Simulation summary

compound	case	functional	remark	result
gas-phase reaction Mg(allyl)2 → Mg(allyl) + allyl	-	ωB97M(2)//PBE0-D3(BJ)	not checked against measurements	bond dissociation enthalpy at 298 K 210.1 kJ/mol
gas-phase reaction LaCp3(NH2Me) → LaCp3 + MeNH2	-	PBE0-D3(BJ)	not checked against measurements	bond dissociation enthalpy at 298 K 81.2 kJ/mol; reaction entropy at 298 K and 1 bar 150 J/(mol K)
gas-phase reaction Y(iPr)Cl2 → YCl2 + iPr	-	ωB97M-V//PBE0-D3(BJ)	not checked against measurements	bond dissociation enthalpy at 298 K 261.1 kJ/mol; Gibbs energy of reaction at 298 K and 1 bar 206 kJ/mol; Gibbs energy of reaction at 500 K and 1 bar 168 kJ/mol; Gibbs energy of reaction at 700 K and 1 bar 130 kJ/mol
gas-phase reaction Be(OEt)2 → Be(OEt) + OEt	-	r2SCAN-D4//PBE0-D3(BJ)	not checked against measurements	bond dissociation enthalpy at 298 K 476.1 kJ/mol
gas-phase reaction AlF3(AsH3) → AlF3 + AsH3	-	PBE0-D3(BJ)	this method missed its lab check	bond dissociation enthalpy at 298 K 72.0 kJ/mol; reaction entropy at 298 K and 1 bar 131 J/(mol K)
the gas-phase reaction WOCl4(NH3) → WOCl4 + NH3	-	ωB97M-V//PBE0-D3(BJ)	this method missed its lab check	bond dissociation enthalpy at 298 K 94.5 kJ/mol; Gibbs energy of reaction at 298 K and 1 bar 57 kJ/mol; Gibbs energy of reaction at 500 K and 1 bar 31 kJ/mol; Gibbs energy of reaction at 700 K and 1 bar 6 kJ/mol
the gas-phase reaction W(NtBu)2(NEtMe)2 → W(NtBu)2(NEtMe) + NEtMe	-	ωB97M(2)//PBE0-D3(BJ)	not checked against measurements	bond dissociation enthalpy at 298 K 360.9 kJ/mol
gas-phase reaction Ir(dmap)3 → Ir(dmap)2 + dmap	dmap: 1-dimethylamino-2-propoxo	r2SCAN-D4//PBE0-D3(BJ)	not checked against measurements; the functionals disagree widely	bond dissociation enthalpy at 298 K 188.4 kJ/mol
the gas-phase reaction YI2 → YI + I	-	ωB97M(2)//PBE0-D3(BJ)	not checked against measurements	bond dissociation enthalpy at 298 K 347.9 kJ/mol
gas-phase reaction Bi(nPr)Cl2 → BiCl2 + nPr	-	ωB97M-V//PBE0-D3(BJ)	not checked against measurements	bond dissociation enthalpy at 298 K 200.1 kJ/mol; Gibbs energy of reaction at 298 K and 1 bar 145 kJ/mol; Gibbs energy of reaction at 500 K and 1 bar 106 kJ/mol; Gibbs energy of reaction at 700 K and 1 bar 67 kJ/mol
gas-phase reaction AsH2(tBu) → AsH2 + tBu	-	r2SCAN-D4//PBE0-D3(BJ)	-	bond dissociation enthalpy at 298 K 209.5 kJ/mol
the gas-phase reaction YF3 → YF2 + F	-	ωB97M-V//PBE0-D3(BJ)	not checked against measurements	bond dissociation enthalpy at 298 K 652.4 kJ/mol; Gibbs energy of reaction at 298 K and 1 bar 612 kJ/mol; Gibbs energy of reaction at 500 K and 1 bar 584 kJ/mol; Gibbs energy of reaction at 700 K and 1 bar 555 kJ/mol
gas-phase reaction SiCl3Br → SiCl3 + Br	-	PBE0-D3(BJ)	-	bond dissociation enthalpy at 298 K 371.3 kJ/mol; reaction entropy at 298 K and 1 bar 140 J/(mol K)
the gas-phase reaction MgF → Mg + F	-	r2SCAN-D4//PBE0-D3(BJ)	not checked against measurements	bond dissociation enthalpy at 298 K 458.3 kJ/mol
gas-phase reaction YCp2(SMe) → YCp2 + SMe	-	r2SCAN-D4//PBE0-D3(BJ)	not checked against measurements	bond dissociation enthalpy at 298 K 372.8 kJ/mol
gas-phase reaction Ti(SiH3)Cl3 → TiCl3 + SiH3	-	CCSD(T)//PBE0-D3(BJ)	not checked against measurements	bond dissociation enthalpy at 298 K 173.6 kJ/mol